{"compound": "hieratite (potassium silicofluoride)", "method": "r2SCAN+rVV10", "bulk elastic modulus [GPa]": 29}
{"compound": "triclinic Au9Ge2O8(NO3)", "space_group": "P1, triclinic", "method": "r2SCAN", "bulk elastic modulus [GPa]": 47}
{"compound": "MnWN2", "space_group": "Pbcm", "method": "r2SCAN", "bulk elastic modulus [GPa]": 267}
{"compound": "tetragonal LaZn2Al2", "space_group": "I4/mmm, tetragonal", "method": "r2SCAN", "bulk elastic modulus [GPa]": 81}
{"compound": "Y2MnSe4", "space_group": "Fd-3m", "method": "r2SCAN+U", "bulk elastic modulus [GPa]": 57}
{"compound": "rhombohedral Bi5Al3Br12", "space_group": "R-3c, rhombohedral", "method": "r2SCAN", "bulk elastic modulus [GPa]": 16}
{"compound": "orthorhombic Hf3BN2", "space_group": "Cmcm, orthorhombic", "method": "PBEsol", "bulk elastic modulus [GPa]": 252}
{"compound": "orthorhombic KCu2NbS4", "space_group": "Ama2, orthorhombic", "method": "r2SCAN", "bulk elastic modulus [GPa]": 24}
{"compound": "In(TeO3)F", "space_group": "P21/m", "method": "r2SCAN", "bulk elastic modulus [GPa]": 60}
{"compound": "triclinic Ir2OsTe8", "space_group": "P-1, triclinic", "method": "r2SCAN+rVV10", "bulk elastic modulus [GPa]": 88}
{"compound": "orthorhombic Ga2ZrO5", "space_group": "Cmcm, orthorhombic", "method": "r2SCAN", "bulk elastic modulus [GPa]": 161}
{"compound": "orthorhombic Y2Te5", "space_group": "Cmcm, orthorhombic", "method": "PBEsol", "bulk elastic modulus [GPa]": 46}
{"compound": "tetragonal Mn31CrN32", "space_group": "I4/mmm, tetragonal", "method": "r2SCAN", "bulk elastic modulus [GPa]": 206}
{"compound": "triclinic Bi7Zn16AlV8O48", "space_group": "P1, triclinic", "method": "r2SCAN", "bulk elastic modulus [GPa]": 80}
{"compound": "monoclinic Cu3GeP7", "space_group": "P21/m, monoclinic", "method": "r2SCAN", "bulk elastic modulus [GPa]": 88}
{"compound": "monoclinic Ag2In2SiS6", "space_group": "Cc, monoclinic", "method": "r2SCAN", "bulk elastic modulus [GPa]": 38}